Calculated properties

bare Ru(0001) versus methylated amorphous SiO2 (a model of SiOCH), with 2.8 Si-CH3 and 1.4 OH per nm², initial uptake of tricarbonyl(trimethylenemethane)ruthenium after the inhibitor trimethoxy(propyl)silane (100 Pa; a full layer wherever it stays), precursor at 10 Pa
functional: transition-state theory on rev-vdW-DF2//r2SCAN+rVV10 (no better than guessing on published processes)
remark: this method missed its lab check on sticking probabilities; first steps on ideal surfaces, not a film's selectivity; one patch of a glass that a learned potential made; the limits are for a further step that takes 1 s or no time; the slab may have a lower form; this approach missed its lab check on selectivity; uptake on Ru(0001) may be too high; uptake on SiOCH may be too low
lower bound on the uptake rate on Ru(0001) relative to that on SiOCH at 250 °C, as log10: 0.9
lower bound on the uptake rate on Ru(0001) relative to that on SiOCH at 350 °C, as log10: 0.7
upper limit of log10 of the uptake rate on Ru(0001) over that on SiOCH at 250 °C: 3.3
upper limit of log10 of the uptake rate on Ru(0001) over that on SiOCH at 350 °C: 4.8